Crystal	Symmetry	System	Functional	Remark	Result	observed
CsPbBiCl<sub>6</sub> (cesium lead bismuth chloride)	P312, No. 149	(11-20)-oriented surface, t<sub>film</sub> = 7.3 Å	DFT (PBEsol)	-	conduction band minimum below the vacuum level 3.30 eV	-
orthorhombic YFO	Pnma, No. 62	-	TM	-	magnetic moment per atom 0.20 Bohr magnetons per atom	-
Ti<sub>6</sub>NbMoC<sub>4</sub> (titanium niobium molybdenum carbide)	R3m, No. 160	-	optPBE-vdW	-	DOS within ~0.4 eV of E<sub>F</sub> 0.752 states/eV per atom	-
AgIn<sub>2</sub>AsSe<sub>2</sub>	I-4m2, No. 119	(100)-oriented surface, t<sub>film</sub> = 4.3 Å	DFT (PBEsol)	-	conduction band minimum below the vacuum level 4.31 eV	-
BaAg2BSe4	I-42m	-	HISS	-	computed E<sub>g</sub> 0.00 eV	-
Y<sub>2</sub>CoSi<sub>2</sub> (yttrium cobalt silicide)	C2/m, No. 12	(010)-oriented surface, t<sub>film</sub> = 6.1 Å	r2SCAN meta-GGA	-	DOS within ~0.2 eV of E<sub>F</sub> 0.517 states/eV per atom; electron spin polarization in an energy window around E<sub>F</sub> -17.84 %; maximum spin magnetic moment on a single atom 1.516 μ_B	-
NaSr<sub>2</sub>Ta<sub>3</sub>O<sub>9</sub> (sodium strontium tantalum oxide)	P-3m1, No. 164	neutral missing Ta atom (site 2 of 2), 30-atom supercell	DFT (PBEsol)	-	DOS within ~0.4 eV of E<sub>F</sub> 0.389 states/eV per atom	-
Ca2Pd3Sb	P63/mmc	-	DFT (PBEsol)	without LO-TO splitting	highest phonon wavenumber at q = 0 (without LO–TO splitting) 223 cm^-1	-
Ga5Al3As8	R3m	Pb substituting for Al (site 2 of 3), 1 in 9	HSE06 hybrid DFT	doubtful	computed largest energy gap near the Fermi level 0.709 eV; net spin magnetisation per cell 1 μ_B	-
Ti<sub>2</sub>TaGe<sub>6</sub> (titanium tantalum germanide)	C222, No. 21	(001)-oriented surface, t<sub>film</sub> = 6.7 Å	HSE06 hybrid DFT	-	workfunction 4.32 eV	-
CaLa<sub>2</sub>Zn intermetallic	Immm, No. 71	-	r2SCAN+SOC	-	computed E<sub>g</sub> 0.00 eV	-
magnesium aluminium oxide (MgAl<sub>2</sub>O<sub>4</sub>)	Cmcm, No. 63	-	HISS	-	computed largest energy gap near the Fermi level 8.491 eV; computed HOMO-LUMO gap 8.491 eV	-
Ta2MoWS8	Pmm2	-	DFT-LDA	-	DOS within ~0.4 eV of E<sub>F</sub> 0.482 states/eV per atom; enthalpy of mixing ΔH<sub>mix</sub> from the Pmma end members TaMoS<sub>4</sub> and TaWS<sub>4</sub> 0.075 meV atom⁻¹	-
Ta<sub>2</sub>Ni<sub>5</sub> intermetallic	C2/c, No. 15	neutral missing Ni atom (11-fold site), Ni-rich limit, 28-atom supercell	TM	doubtful: it includes the strain energy of another functional's geometry	defect formation enthalpy ΔH<sub>f</sub> 2.03 eV	-
Sc<sub>2</sub>Cu<sub>2</sub>Sn intermetallic	Cmmm, No. 65	(110)-oriented surface, t<sub>film</sub> = 3.9 Å	DFT-LDA	-	computed E<sub>g</sub> 0.00 eV	-
Fe<sub>8</sub>Al<sub>2</sub>Si (iron aluminum silicide)	C2/m, No. 12	(001)-oriented surface, t<sub>film</sub> = 10.6 Å	HSE06 hybrid DFT	-	computed E<sub>g</sub> 0.00 eV	-
VRh<sub>3</sub> intermetallic	P6<sub>3</sub>/mmc, No. 194	(0001)-oriented surface, t<sub>film</sub> = 8.5 Å	r2SCAN+rVV10	-	DOS within ~0.2 eV of E<sub>F</sub> 1.112 states/eV per atom	-
Ti<sub>3</sub>GaC (titanium gallium carbide)	P4/mbm, No. 127	(100)-oriented surface, t<sub>film</sub> = 11.6 Å	MACE-MPA-0 (machine-learned potential)	-	specific surface energy 2.37 J m-2	-
Ti<sub>2</sub>Pt<sub>2</sub>Pd intermetallic	P4/mbm, No. 127	neutral interstitial H, 30-atom supercell	r2SCAN meta-GGA	-	maximum atomic displacement in the host lattice 0.131 Å	-
HfZr<sub>2</sub>Sc<sub>3</sub>CoBi<sub>2</sub>	Amm2, No. 38	-	HSE06 hybrid DFT	-	average volume per atom 21.9 A^3/atom	-
Zr<sub>3</sub>ZnIn<sub>2</sub> intermetallic	P4/mmm, No. 123	(110)-oriented surface, t<sub>film</sub> = 4.4 Å	DFT-LDA	-	DOS within ~0.2 eV of E<sub>F</sub> 1.814 states/eV per atom	-
CaYNi2As2	P-3m1	neutral As vacancy, 24-atom cell	DFT (PBEsol)	-	DOS within ~0.4 eV of E<sub>F</sub> 0.602 states/eV per atom	-
Cs<sub>2</sub>RbNbOF<sub>5</sub>	I4mm, No. 107	(100)-oriented surface, t<sub>film</sub> = 6.6 Å	DFT (PBEsol)	-	workfunction 2.01 eV	-
SrCeN2	R-3m	(11-20) surface, 10.8 Å film	r2SCAN meta-GGA	-	mean distance to the closest neighbouring atom 2.322 Å; film thickness (nucleus to nucleus) 9.179 Å; minimum distance between any two atoms 2.209 Å	-
Ba<sub>3</sub>Si<sub>2</sub>As<sub>4</sub>	C2/c, No. 15	(001)-oriented surface, t<sub>film</sub> = 12.9 Å	HSE06 hybrid DFT	-	specific surface energy 0.36 J m-2	-
3R-YCuO<sub>2</sub>	-	Si substitutional on O, doped with 3.12% silicon	HSE06 hybrid DFT	-	computed largest energy gap near the Fermi level 1.840 eV; computed HOMO-LUMO gap 1.840 eV; net spin magnetisation per cell 2 μ_B; maximum spin magnetic moment on a single atom 0.363 μ_B	undoped YCuO2 (phase not stated): optical gap = 3.5 eV
AuAsTe	Cm, No. 8	(010)-oriented surface, t<sub>film</sub> = 10.0 Å	HSE03+SOC	-	workfunction 4.77 eV	-
MoPt<sub>2</sub>Si<sub>3</sub> (molybdenum platinum silicide)	Pmc2<sub>1</sub>, No. 26	W substitutional on Mo, sublattice concentration 1/4	r2SCAN meta-GGA	-	ΔE<sub>sub</sub> 0.55 eV	-
CaRh<sub>2</sub>GaSi (calcium rhodium gallium silicide)	P4/nmm, No. 129	(100)-oriented surface, t<sub>film</sub> = 6.2 Å	SOGGA	-	workfunction 4.14 eV	-
Mo<sub>3</sub>WReS<sub>9</sub>Te	Cm, No. 8	-	HSEsol	doubtful: it includes the strain energy of another functional's geometry	enthalpy of mixing ΔH<sub>mix</sub> from the Cm end members Mo<sub>4</sub>ReS<sub>9</sub>Te and W<sub>4</sub>ReS<sub>9</sub>Te -3.291 meV atom⁻¹	-
RbLaTl2Br6	R3	selenium substituting for bromine (2-fold site), 16.7% Se-doped	r2SCAN meta-GGA	-	net spin magnetisation per cell 1 μ_B; maximum spin magnetic moment on a single atom 0.401 μ_B	-
Pd3Se4	C2/m	-	r2SCAN+D3(BJ)	-	lattice parameter a 6.498 Å; cell length b 3.737 Å; lattice constant c 11.37 Å; density ρ 7.790 g cm⁻³; mean distance to the closest neighbouring atom 2.474 Å; average nearest-neighbor distance around Se (CN = 3) 2.480 Å	-